First-principles data

| compound | case | method | remark | result |
|---|---|---|---|---|
| gas-phase ion-pair formation e⁻ + Ru(chd) → Ru⁻ + chd⁺ + e⁻ | chd: 1,3-cyclohexadiene | CCSD(T)//ωB97X-D3(BJ) | not checked against measurements; some of this molecule's thresholds have a large triples correction; an atom's spin-orbit lowering may be too small | Eth (thermochemical, 0 K) 9.72 eV |
| model structure 2 for the SiO2-on-Si(001) system | O atom (bonded to 2 Si at 1.62 to 1.63 Å with an angle of 149°; 3.3 Å from the defect's centre; 0.6 Å into the amorphous SiO2 from the interface) at a Si dangling bond (backed by three Si, a centre of the Pb family) (charge 0; spin moment 1 μB; 1.1 Å into the Si from the interface) in a stack | PBEsol ΔSCF on HSE06 geometries | atoms' shifts narrowly missed their lab check; one small model of the interface | O 1s binding-energy shift excluding final-state screening, vs. the same atom with no defect 0.01 eV; screening part of the defect-induced O 1s core-level shift (same atom, with vs. without the defect) -0.03 eV |
| pristine W(110) | C atom (in C5MoO5; bonded to O and Mo, and to 3 W of the surface; C-O 1.31 Å, C-Mo 2.17 Å, C-surface W 2.20 to 2.32 Å) of the adsorbed product of the step Mo(CO)6 → Mo(CO)5* + CO*, surface coverage 0.88 nm⁻² | r²SCAN ΔSCF on r²SCAN+rVV10 geometries | its lab check passed, but had no case like this; the product may have lower forms | C 1s core-electron binding energy (CEBE) from EF on a scale anchored to one measured line 284.57 eV |
| amorphous Al2O3 with 7.2 OH per nm² | reaction AlMe3 → AlMe2* + Me* (AlMe3 = trimethylaluminium) at a full inhibitor layer of aniline (bound by aniline + OH* → C6H6N* + H2O; 4.5 per nm²), 1.11 nm² cell, gas at 10 Pa | transition-state theory on optB88-vdW//r²SCAN+rVV10 | not checked against measurements; from a constrained structure, not a true saddle; in the adsorbed product the ligand only bridges to the surface; one patch of a glass that a learned potential made; the product can fall back, so it assumes a further step that takes 1 s; the slab has a lower form; with estimated vibrations | log10 of the net rate per site in s⁻¹ at 150 °C, for this reaction in the absence of competing ones -34.4; log10 of the net rate per site in s⁻¹ at 250 °C, for this reaction in the absence of competing ones -30.8; log10 of the net rate per site in s⁻¹ at 350 °C, for this reaction in the absence of competing ones -28.4 |